Simulation summary

The reaction Ge-Ge + H2O → Ge-OH + H-Ge of one molecule with one Ge-Ge bond in vitreous GeSe (at one 2.65 Å bond picked for a low transition state, with the attacked Ge bonded to 2 Se and 2 Ge, and the leaving Ge to 2 Se and 2 Ge at angles of 99°, 108° and 140° to the bond) was studied in r²SCAN+rVV10 (remark: a learned potential made the glass; the highest of 2 saddles), where its zero-point correction to the transition-state energy (relative to the free gas and the empty glass) equals 0.04 eV.
An O atom (bonded to 2 In and 2 Ga; 2.68 Å from the defect) at an O vacancy holding two H (charge +2; as one H on metal and a hydroxyl; the missing O was bonded to 2 In and 2 Ga; nearest metals Ga at 1.7 Å, In at 2.3 Å, In at 2.4 Å, Ga at 2.6 Å and In at 3.5 Å) in amorphous In-Ga-Zn oxide (In:Ga:Zn = 3:2:1) was studied in r2SCAN meta-GGA (remark: not checked against measurements; a learned potential made the glass; without the cell's charged background, about 0.2 eV higher per unit of positive charge; with the core hole its sign may differ), where its initial-state O 1s binding-energy shift (relative to its element's mean in the defect-free film) equals 0.46 eV and its initial-state O 1s binding-energy shift (relative to the same atom without the defect) equals 0.10 eV.
Within r2SCAN meta-GGA, Mg segregated at the Σ5 (310)[001] symmetric tilt grain boundary in fcc Ir (substituting for Ir 2.9 Å from the boundary plane, one solute atom per 0.94 nm²) (remark: this method missed its lab check) is found to have a segregation energy from a substitutional site in bulk Ir (negative if bound) of 0.09 eV.
The etch reaction MgCl2(s) + 2 CNCH3(g) → MgCl2(CNCH3)2(g) of periodic bulk crystal of MgCl2 in R-3m was studied in HSE06-D3(BJ)//r²SCAN+rVV10 (remark: only r2SCAN+rVV10 has a lab check's verdict), where its overall reaction energy per atom removed equals 0.88 eV.
Zn-site Hf near the a-HfO2/a-InGaZn4O7 interface (2.1 Å into the amorphous InGaZn4O7 from interface 1, at a site bonded to 4 O, Fermi level at the VBM of amorphous InGaZn4O7, against hcp Hf and hcp Zn) was studied in HISS (remark: one site in one model; not converged with the cell's size; a hybrid's energy for a metal is a doubtful reference; not checked against measurements), where its formation energy (charge +2) equals -12.13 eV.
Within optB88-vdW//rev-vdW-DF2, the elementary step TiBr4(ads) + SiI3(ads) → TiBr3(ads) + SiBrI3(ads) on Si-terminated C49 TiSi2(021) (a < c < b axis setting) (remark: the same calculation in rev-vdW-DF2 missed its lab check; an adsorbed state has a lower form, perhaps behind a barrier; the surface itself rearranges; an adsorbate has partly split; close to its periodic image, so may depend on the cell's size; only an estimate, as no saddle converged; further bonds break past the saddle) is found to have an activation barrier from the separately adsorbed reactants of 0.91 eV.
Within ωB97M(2) with measured sublimation enthalpies, the reaction 1/2 [Cu(Me-amd)]2(g) + 1/2 chd(g) → Cu(s) + HMe-amd(g) + 1/2 C6H6(g) (HMe-amd: N,N'-dimethylacetamidine, Me-amd: N,N'-dimethylacetamidinate, chd: 1,3-cyclohexadiene) (remark: the same calculation in ωB97M-V missed its lab check) is found to have a reaction enthalpy at 298 K of -0.41 eV.
A Cl atom (in Cl3Si; bonded to Si, and to Al of the surface; one of 2 alike) of the adsorbed product of the step SiCl3* → SiCl2* + Cl* (earlier: Si2Cl6 dissociates at its bond to SiCl3; SiCl3 = trichlorosilyl) on clean (0001) face of Al2O3 in the alpha phase (coverage 0.73 per nm²) was studied in HSE06 ΔSCF on r²SCAN+rVV10 geometries (remark: not checked against measurements; the product may have lower forms), where its core-level Cl 2p3/2 binding-energy shift (relative to Cl bonded to Si in gaseous Si2Cl6) equals -2.15 eV.
Within r²SCAN+rVV10, wurtzite-type ZnO containing 4.17 at.% substitutional sulfur on an anion basis (stress-free, Zn48O46S2 cell) is found to have a mean bond length of S of 2.270 Å.
the first TS of aqueous H2O2-mediated In-Sb bond oxidation in the InSb model cluster InCl2(H2O)-SbH2 (3 further explicit waters, etchant at 1 mol/L, multistep oxidation; at this point: In-O forms and 2 H transfers) was studied in B3LYP-D4/C-PCM, where its In-Sb distance (bond to the leaving group) equals 2.797 Å, its magnitude of the imaginary frequency equals 368 cm-1, its In-O distance (forming bond) equals 2.313 Å and its angle between the forming bond and the bond to the leaving group equals 91 degrees.
An interstitial potassium atom in bixbyite yttrium(III) oxide (in the lowest form on its migration path) was studied in HSE06 hybrid DFT (remark: not checked against measurements), where its relaxation volume (charge +1, Fermi level at the valence band top) equals 13.9 Å³ and its relaxation volume (charge +1, Fermi level at the conduction band bottom) equals 18.6 Å³.
A vanadium-on-boron substitution in cubic boron nitride in F-43m (charge +1, spin 1/2, about D2d symmetry, nucleus: V with 4 N at 1.79 Å, part of the defect and with the most spin) was studied in PBEsol on HSE06 geometries (remark: not checked against measurements; not a gapped ground state in this method), where its quadrupole coupling eQVzz/h of ⁵¹V equals -4.37 MHz.